First-principles data

Calculations on Nb$_2$V$_3$Fe in R$\bar{3}$m, rhombohedral (ε$_{biax}$ = +1.5% in the (0001) plane) with HSE06 yield a V/N of 14.5 Å³/atom.
Calculations on TiV2S4Se2 in P-3m1 with rVV10 (remark: without LO-TO splitting) yield a maximum zone-center phonon frequency (no LO-TO splitting) of 382 cm^-1.
With PET-MAD-S 1.6 (machine-learned potential), we obtain for TiNb2Si2C5 in P3m1 a minimum optical phonon frequency ω$_{min}$ at the Γ point (imaginary modes negative) of 94.90 cm^-1.
With r2SCAN, we obtain for BeSiBiSb in Cc, monoclinic a computed VBM–CBM gap of 0.54 eV.
With PET-OMat-S (machine-learned potential), we obtain for Nb$_3$VMo$_4$ in P4/mmm, tetragonal a V/N of 16.3 Å³/atom.
With r2SCAN, we obtain for PbSi7 in R3 a ρ$_{calc}$ of 4.168 g cm⁻³, an average nearest-neighbour interatomic distance of 2.383 Å, a unit-cell edge length a of 9.777 Å, a c of 5.831 Å and a ⟨d$_{NN}$⟩ (Pb site, 5-fold coordination) of 2.767 Å.
Calculations on Sc$_2$GaAlN$_4$ in P2/m, monoclinic with PBEsol yield a minimum optical phonon frequency ω$_{min}$ at the Γ point (imaginary modes negative) of 147.0 cm^-1.
Calculations on Li$_2$YGaTe$_4$ in I$\bar{4}$, tetragonal with optB88-vdW yield a computed E$_g$ (direct) of 1.676 eV.